First-principles data

formula, case, method, remark, result
the gas-phase reaction Al(CH3)3 + SiH(OSiH3)3 → Al(Si(OSiH3)3)(CH3)2 + CH4, second reactant: a molecular model of a hydride; surface modeled: silica, ωB97X-D3(BJ), -, "ΔS‡(298 K, 1 bar) relative to separated reactants on the singlet surface -162.9 J/(mol K); zero-point vibrational energy contribution to the enthalpy of activation from separated reactants along the singlet path 0.2 kJ mol⁻¹"
homogeneous gas reaction in which RhCl(PF3)2 oxidatively adds Si2H6 to afford Rh(SiH3)2Cl(PF3)2, -, ωB97X-D3(BJ), -, "ΔS‡(298 K, 1 bar) relative to separated reactants on the singlet surface -182.8 J/(mol K); zero-point vibrational energy contribution to the enthalpy of activation from separated reactants along the singlet path 4.5 kJ mol⁻¹"
gas-phase reaction between Zn(CH3)2 and atomic H yielding Zn(CH2)(CH3) and H2 by abstraction, -, ωB97X-D3(BJ), -, "entropy of activation at 298 K with respect to the free reactants (doublet channel, 1 bar standard state) -86.5 J/(mol K); zero-point energy correction to the activation enthalpy from separated reactants (doublet pathway) -5.1 kJ mol⁻¹"
exchange reaction ScBr3(g) + SiH2Cl2(g) → ScBr2Cl(g) + SiH2BrCl(g), -, ωB97X-D3(BJ), -, "ΔS‡(298 K, 1 bar) relative to separated reactants on the singlet surface -166.5 J/(mol K); zero-point vibrational energy contribution to the enthalpy of activation from separated reactants along the singlet path 2.6 kJ mol⁻¹"
gas-phase abstraction Mo(PhEt)2 + H → Mo(cyclo[C(CH2CH2)CHCHCHCHCH])(PhEt) + H2, PhEt: ethylbenzene, ωB97X-D3(BJ), -, "entropy of activation at 298 K with respect to the free reactants (doublet channel, 1 bar standard state) -90.7 J/(mol K); zero-point energy correction to the activation enthalpy from separated reactants (doublet pathway) -5.7 kJ mol⁻¹"
gas-phase protolysis Ir(MeCp)(cod) + HCOOH → Ir(HCOO)(cod) + MeCpH, "MeCpH: 1-methylcyclopentadiene, cod: 1,5-cyclooctadiene", ωB97X-D3(BJ), -, "ΔS‡(298 K, 1 bar) relative to separated reactants on the singlet surface -175.0 J/(mol K); zero-point vibrational energy contribution to the enthalpy of activation from separated reactants along the singlet path -10.9 kJ mol⁻¹"
gas-phase silylation reaction B(CH3)3 + Si2H6 → CH3B(CH3)SiH3 + SiH3CH3, -, ωB97X-D3(BJ), -, "ΔS‡(298 K, 1 bar) relative to separated reactants on the singlet surface -192.9 J/(mol K); zero-point vibrational energy contribution to the enthalpy of activation from separated reactants along the singlet path 17.9 kJ mol⁻¹"
gas-phase reaction between OsO4 and H2 yielding the addition product OsH(O)3(OH), -, ωB97X-D3(BJ), -, "ΔS‡(298 K, 1 bar) relative to separated reactants on the singlet surface -101.9 J/(mol K); zero-point vibrational energy contribution to the enthalpy of activation from separated reactants along the singlet path 10.2 kJ mol⁻¹"
gas-phase silylation reaction Nb(N(CH3)2)5 + SiH4 → Nb(N(CH3)2)4(SiH3) + HN(CH3)2, -, ωB97X-D3(BJ), -, "ΔS‡(298 K, 1 bar) relative to separated reactants on the singlet surface -152.1 J/(mol K); zero-point vibrational energy contribution to the enthalpy of activation from separated reactants along the singlet path 4.7 kJ mol⁻¹"
gas-phase reaction HF + SiH(OSiH3)3 → H2 + SiF(OSiH3)3, second reactant: a molecular model of a hydride; surface modeled: silica, ωB97X-D3(BJ), -, "ΔS‡(298 K, 1 bar) relative to separated reactants on the singlet surface -145.2 J/(mol K); zero-point vibrational energy contribution to the enthalpy of activation from separated reactants along the singlet path 0.3 kJ mol⁻¹"
reaction of Rh(CH2CHCH2)3 with HCOOH to form Rh(CH2CHCH2)2(HCOO) and CH3CHCH2 in the gas phase, -, ωB97X-D3(BJ), -, "ΔS‡(298 K, 1 bar) relative to separated reactants on the singlet surface -174.4 J/(mol K); zero-point vibrational energy contribution to the enthalpy of activation from separated reactants along the singlet path -7.5 kJ mol⁻¹"
gas-phase reaction Hf(CH3O)3Cp + cyclo[NHSiH2NHSiH2] → Hf(NHSiH2NHSiH2(cyclo[CHCHCHCHCH]))(CH3O)3, second reactant: a molecular model of a silazane ring of two Si; surface modeled: silicon nitride, ωB97X-D3(BJ), "another of the model's groups binds in the highest saddle, which may lie too low; a structure keeps a stray imaginary mode", "ΔS‡(298 K, 1 bar) relative to separated reactants on the singlet surface -200.8 J/(mol K); zero-point vibrational energy contribution to the enthalpy of activation from separated reactants along the singlet path 7.7 kJ mol⁻¹"
gas-phase reaction RuO4 + SiH(OSiH3)3 → RuO2(OSi(OSiH3)3)(OH), second reactant: a molecular model of a hydride; surface modeled: silica, ωB97X-D3(BJ), -, "ΔS‡(298 K, 1 bar) relative to separated reactants on the singlet surface -152.6 J/(mol K); zero-point vibrational energy contribution to the enthalpy of activation from separated reactants along the singlet path -3.0 kJ mol⁻¹"
the gas-phase silylation SiH3N(CH3)2 + Si2H6 → CH3N(CH3)SiH2SiH3 + SiH4, -, ωB97X-D3(BJ), -, "ΔS‡(298 K, 1 bar) relative to separated reactants on the singlet surface -186.0 J/(mol K); zero-point vibrational energy contribution to the enthalpy of activation from separated reactants along the singlet path 10.5 kJ mol⁻¹"
the gas-phase reaction MoO2Br2 + cyclo[OSiH2OSiH2OSiH2OSiH2] → MoO2(OSiH2OSiH2OSiH2OSiH2Br)Br, second reactant: a molecular model of a siloxane ring of four Si; surface modeled: silica, ωB97X-D3(BJ), -, "ΔS‡(298 K, 1 bar) relative to separated reactants on the singlet surface -209.6 J/(mol K); zero-point vibrational energy contribution to the enthalpy of activation from separated reactants along the singlet path 4.5 kJ mol⁻¹"
the gas-phase protolysis WOF4 + HI → WOF3I + HF, -, ωB97X-D3(BJ), -, "ΔS‡(298 K, 1 bar) relative to separated reactants on the singlet surface -143.2 J/(mol K); zero-point vibrational energy contribution to the enthalpy of activation from separated reactants along the singlet path 1.1 kJ mol⁻¹"
homogeneous gas reaction in which IrCl3 oxidatively adds NH3 to afford IrH(NH2)Cl3, -, ωB97X-D3(BJ), -, "ΔS‡(298 K, 1 bar) from separated reactants on the triplet surface -158.9 J/(mol K); ZPE term in the triplet-channel enthalpy barrier referenced to infinitely separated reactants -2.7 kJ mol⁻¹"
the gas-phase silylation SiH2Cl2 + SiHCl3 → SiHCl2SiCl3 + H2, -, ωB97X-D3(BJ), -, "ΔS‡(298 K, 1 bar) relative to separated reactants on the singlet surface -153.6 J/(mol K); zero-point vibrational energy contribution to the enthalpy of activation from separated reactants along the singlet path -5.0 kJ mol⁻¹"
gas-phase reaction Hf(CH3)2Cp2 + Si(O)(OSiH3)2 → Hf(OSi(OSiH3)2(cyclo[CHCHCHCHCH]))(CH3)2Cp, "second reactant: a molecular model of a silanone, which is an Si=O; surface modeled: silica", ωB97X-D3(BJ), -, "ΔS‡(298 K, 1 bar) relative to separated reactants on the singlet surface -211.9 J/(mol K); zero-point vibrational energy contribution to the enthalpy of activation from separated reactants along the singlet path 7.1 kJ mol⁻¹"
gas-phase oxidative addition Ir(C2H4)Cp + H2O → IrH(C2H4)Cp(OH), -, ωB97X-D3(BJ), -, "ΔS‡(298 K, 1 bar) relative to separated reactants on the singlet surface -157.4 J/(mol K); zero-point vibrational energy contribution to the enthalpy of activation from separated reactants along the singlet path 2.6 kJ mol⁻¹"
gas-phase insertion Si(CH3)3(N(CH3)2) + SiF2 → CH3N(CH3)Si(CH3)2SiF2CH3, -, ωB97X-D3(BJ), -, "ΔS‡(298 K, 1 bar) relative to separated reactants on the singlet surface -203.8 J/(mol K); zero-point vibrational energy contribution to the enthalpy of activation from separated reactants along the singlet path 8.2 kJ mol⁻¹"
the gas-phase reaction MoOF4 + Si(OCH3)(OSiH3)3 → MoO(OSi(OSiH3)3)F3 + CH3F, second reactant: a molecular model of a methoxy group; surface modeled: silica, ωB97X-D3(BJ), -, "ΔS‡(298 K, 1 bar) relative to separated reactants on the singlet surface -198.9 J/(mol K); zero-point vibrational energy contribution to the enthalpy of activation from separated reactants along the singlet path -2.3 kJ mol⁻¹"
homogeneous gas reaction in which NiCl2 oxidatively adds H2O to afford NiH(OH)Cl2, -, ωB97X-D3(BJ), -, "ΔS‡(298 K, 1 bar) from separated reactants on the triplet surface -107.1 J/(mol K); ZPE term in the triplet-channel enthalpy barrier referenced to infinitely separated reactants -8.4 kJ mol⁻¹"
gas-phase oxidative addition Rh(hfac)(CO) + NH3 → RhH(hfac)(NH2)(CO), hfac: hexafluoroacetylacetonate, ωB97X-D3(BJ), -, "ΔS‡(298 K, 1 bar) relative to separated reactants on the singlet surface -163.2 J/(mol K); zero-point vibrational energy contribution to the enthalpy of activation from separated reactants along the singlet path -0.8 kJ mol⁻¹"